| Formula | Space group | System | Theory | Remark | Result |
|---|---|---|---|---|---|
| FeIrMn2 | Fm-3m | neutral Ir monovacancy, 32 atoms/cell | LAK | - | electronic DOS in a window of about ±0.4 eV centered on the Fermi energy 1.049 states/eV per atom; DOS spin polarization near EF -21.27 %; net spin magnetic moment per cell 81.29 Bohr magnetons; largest local spin magnetic moment μ_spin 3.498 Bohr magnetons |
| LiPt | P-6m2 | (11-20) surface plane, 4.1 Å thick | GGA-PBEsol | - | E_vac − EF 4.10 eV |
| rutile VO2 | P42/mnm | (100) surface, 6.8 Å film | r²SCAN | - | avg. NN distance rNN 1.832 Å; slab thickness between the outermost nuclei 6.464 Å; minimum nearest-neighbour distance 1.774 Å |
| NbWAl6 | Cmmm | - | r²SCAN | doubtful | electronic DOS in a window of about ±0.4 eV centered on the Fermi energy 0.312 states/eV per atom |
| Si2CN4 | Aea2 | neutral Si monovacancy, 28 atoms/cell | GGA-PBE | - | calculated maximum bandgap in the neighbourhood of the Fermi energy 3.773 eV; calculated energy gap between occupied and unoccupied states 0.103 eV |
| ordered Al0.5Ga0.5N | Cm | at a (11-20) biaxial strain of -1% | AM05 | - | calculated maximum bandgap in the neighbourhood of the Fermi energy 3.041 eV; calculated energy gap between occupied and unoccupied states 3.041 eV |
| Al2CS | R3m | (11-20) surface, 6.9 Å film | GGA-PBE | - | calculated bandgap energy 1.13 eV |
| PdZnAl4 | I222 | neutral Pd monovacancy, biaxial ε∥ = -1.2% on (100), 24 atoms/cell | GGA-PBE | - | electronic DOS in a window of about ±0.4 eV centered on the Fermi energy 0.358 states/eV per atom |
| CdHgTe2 | P3m1 | (11-20) surface, 6.9 Å film | GGA-PBEsol | - | avg. NN distance rNN 2.762 Å; slab thickness between the outermost nuclei 4.962 Å; minimum nearest-neighbour distance 2.742 Å |
| ordered Sn0.4Ge0.6 | Cm | - | PBE+D3 | - | electronic DOS in a window of about ±0.4 eV centered on the Fermi energy 0.071 states/eV per atom |
| Al3NPAs | Imm2 | neutral interstitial As, 30 atoms/cell | HSE06 | doubtful | calculated maximum bandgap in the neighbourhood of the Fermi energy 0.797 eV |
| ordered Mg0.125Cd0.375Hg0.25Zn0.25Te | C2 | - | PBEsol+D3(BJ) | - | CBM effective mass 0.07 m_e |
| SnSiO4 | Cmmm | (010) surface, 13.0 Å film | MACE-MPA-0 (machine-learned potential) | - | surface energy 1.08 J m-2 |
| Si3H | - | neutral H monovacancy in a sheet, 32 atoms/cell | vdW-DF2 | doubtful | conduction band minimum below the vacuum level 4.52 eV |
| Bi3SbSe3Te3 | Pm | - | PBE+D3(BJ) | - | atomic volume 30.5 Å³/atom |
| TiSn2S4Se2 | P-3m1 | - | PBE+D3(BJ) | - | lattice parameter a 3.635 Å; c-axis length 17.37 Å |